orthorhombic RhK2Te2 [Immm]
functional: r2SCAN+rVV10
E_form: -0.76 eV/atom

tetragonal MnOF2 [P4/mbm]
functional: r2SCAN+U
E_form: -2.04 eV/atom

monoclinic FeSr9O10 [Cm]
functional: r2SCAN+U
E_form: -2.85 eV/atom

orthorhombic CuGd3S5 [Cmc2_1]
functional: GGA-PBE
E_form: -1.75 eV/atom

tetragonal Pd4BaGe4 [I422]
functional: r²SCAN
E_form: -0.49 eV/atom

rhombohedral PdAgKBr6 [R3]
functional: r2SCAN+rVV10
E_form: -0.71 eV/atom

PdO2 [Pnnm], no spin
functional: r²SCAN
E_form: -0.45 eV/atom

monoclinic Mo4KO12 [C2/m], NM calculation
functional: r2SCAN+rVV10
E_form: -2.15 eV/atom

tetragonal InNaTe2 [I4/mcm]
functional: HSEsol
E_form: -0.70 eV/atom

cubic He2NiMoF6 [Fm-3m]
functional: r²SCAN
E_form: -2.00 eV/atom

hexagonal Zr5Ge3 [P6_3/mcm]
functional: r²SCAN
E_form: -0.87 eV/atom

ZrHgZn [P63/mmc]
functional: GGA-PBEsol
E_form: -0.28 eV/atom

tetragonal Mn4OF6 [P4_2/nmc]
functional: r2SCAN+U
E_form: -2.77 eV/atom

InSbO4 [Cmmm]
functional: r²SCAN
E_form: -1.70 eV/atom

monoclinic sodium germanate (Na2GeO3) [C2/m]
functional: r2SCANh
E_form: -1.89 eV/atom

orthorhombic PtNi5Ti2 [Cmcm]
functional: r²SCAN
E_form: -0.56 eV/atom

orthorhombic AgKCsSb [Ama2]
functional: r2SCAN+rVV10
E_form: -0.47 eV/atom

orthorhombic Ga2InRb [Imm2]
functional: r²SCAN
E_form: -0.22 eV/atom

tetragonal Ni2Mg3H12 [P-4m2]
functional: r²SCAN
E_form: -0.11 eV/atom

hexagonal InLu2 [P6_3/mmc]
functional: r²SCAN
E_form: -0.41 eV/atom

tetragonal AuTlS2 [P4bm]
functional: r2SCAN+rVV10
E_form: -0.23 eV/atom

NaLiCO3 [P-6]
functional: r²SCAN
E_form: -1.95 eV/atom

tetragonal PdLiS [P4/nmm]
functional: r²SCAN
E_form: -0.61 eV/atom

tetragonal Li3SbSe4 [P-42m]
functional: HSE
E_form: -0.79 eV/atom

monoclinic ScLiSiO4 [C2/m]
functional: r²SCAN
E_form: -3.04 eV/atom

rhombohedral Sn3MgCs2Ge [R3m]
functional: r²SCAN
E_form: -0.24 eV/atom

orthorhombic magnesium chromate (MgCrO4) [Cmcm]
functional: r²SCAN
E_form: -2.28 eV/atom
expt.: MgCrO4 (phase not stated): formation enthalpy -321.1 kcal/mol (298 K)

tetragonal iron antimonate (FeSbO4) [P-42_1m]
functional: r²SCAN
E_form: -1.61 eV/atom

hexagonal In3Ni2CoTh3 [P-62m], NM calculation
functional: r²SCAN
E_form: -0.43 eV/atom

hexagonal Zn4PtTm [P6_3/mmc]
functional: r²SCAN
E_form: -0.59 eV/atom

Fe2CoGa [P-43m]
functional: GGA-PBE
E_form: -0.15 eV/atom

VMnFeSi [F-43m]
functional: r²SCAN
E_form: -0.41 eV/atom